orthorhombic ZnAgLa3 in Cmcm / r2SCAN / Vzz(Ag): -0.93 ×10²¹ V/m² / EFG asymmetry parameter η at the Ag site: 0.26 / Vzz(Zn): -0.50 ×10²¹ V/m² / EFG asymmetry parameter η at the Zn site: 0.13 / magnitude of the Zn quadrupole coupling constant: 1.46 MHz / max. NQR freq. (Zn): 0.437 MHz